formula	case	theory	remark	result
amorphous In-Ga oxide (In:Ga = 1:2)	O atom (bonded to 2 In and 1 Ga; 3.01 Å from the defect) at an O vacancy (charge +2; the missing O was bonded to 2 In and 1 Ga; nearest metals In at 2.2 Å, In at 2.3 Å, Ga at 2.8 Å, Ga at 3.3 Å and Ga at 3.5 Å)	HSE06 on r2SCAN geometries	such values missed their lab check; a learned potential made the glass; includes a lasting rearrangement of the glass	oxygen-17 quadrupolar coupling C_Q 4.22 MHz
amorphous phase of In-Ga-Zn-O with 3:1:2 cation stoichiometry	O atom (bonded to 1 In, 1 Ga and 1 Zn; 2.93 Å from the defect) at an O vacancy with one H 4.4 Å away (charge -1; as H on metal; the missing O was bonded to 3 In; the metals nearest to the vacant site are In at 1.5 Å, In at 2.2 Å, Ga at 2.5 Å, In at 2.7 Å and In at 3.5 Å)	LAK on r2SCAN geometries	such values missed their lab check; a learned potential made the glass; it may ionize in a larger cell; metals trap two of the electrons, and in HSE06 such forms are almost never as stable as charge +1; includes a lasting rearrangement of the glass; the sign means little, as η is near 1	oxygen-17 quadrupolar coupling C_Q -3.35 MHz
amorphous phase of In-Ga-Zn-O with 3:1:1 cation stoichiometry	O atom (bonded to 3 In; to 4 In without the defect; 3.51 Å from the defect) at an O vacancy with one H 2.7 Å away (charge -1; as H on metal; the missing O was bonded to 2 In and 1 Ga; the metals nearest to the vacant site are In at 1.5 Å, Ga at 1.7 Å, In at 2.9 Å, Zn at 3.2 Å and In at 3.3 Å)	HSE06 on r2SCAN geometries	such values missed their lab check; a learned potential made the glass; metals trap two of the electrons, and in HSE06 such forms are almost never as stable as charge +1; includes a lasting rearrangement of the glass	oxygen-17 quadrupolar coupling C_Q 4.03 MHz
amorphous Ga-Zn-O with Ga:Zn = 2:1	O atom (bonded to 2 Ga and 1 Zn; 3.06 Å from the defect) at an O vacancy (charge +2; the missing O was bonded to 2 Ga and 1 Zn; nearest metals Zn at 2.2 Å, Ga at 2.7 Å, Ga at 3.3 Å, Ga at 3.5 Å and Zn at 3.5 Å)	LAK on r2SCAN geometries	such values missed their lab check; a learned potential made the glass	oxygen-17 quadrupolar coupling C_Q 4.55 MHz
Ga₂O₃ (amorphous)	O atom (bonded to 3 Ga at 1.84 to 1.98 Å) (the lower in coupling of 2 such), quenched structure 5, no defects	r²SCAN	such values missed their lab check; a learned potential made the glass	oxygen-17 quadrupolar coupling C_Q 4.77 MHz; EFG asymmetry parameter η 0.67
amorphous Ga-Zn-O with Ga:Zn = 1:1	O atom (bonded to 1 Ga and 2 Zn at 1.82 to 1.94 Å), quenched structure 3, no defects	r²SCAN	such values missed their lab check; a learned potential made the glass	oxygen-17 quadrupolar coupling C_Q 4.47 MHz; EFG asymmetry parameter η 0.82
amorphous phase of In-Ga-Zn-O with 2:1:2 cation stoichiometry	O atom (bonded to 2 In and 2 Zn at 1.96 to 2.26 Å), quenched structure 5, no defects	HSE06 on r2SCAN geometries	such values missed their lab check; a learned potential made the glass	oxygen-17 quadrupolar coupling C_Q -3.26 MHz
amorphous In-Zn-O with In:Zn = 1:3	O atom (bonded to 3 Zn; to 4 Zn without the defect; 2.90 Å from the defect) at an O vacancy with one H 3.4 Å away (charge -1; as H on metal; the missing O was bonded to 4 Zn; the metals nearest to the vacant site are In at 1.8 Å, Zn at 1.9 Å, Zn at 1.9 Å, Zn at 2.7 Å and Zn at 3.1 Å)	HSE06 on r2SCAN geometries	such values missed their lab check; a learned potential made the glass; it may ionize in a larger cell; metals trap two of the electrons, and in HSE06 such forms are almost never as stable as charge +1	oxygen-17 quadrupolar coupling C_Q 4.38 MHz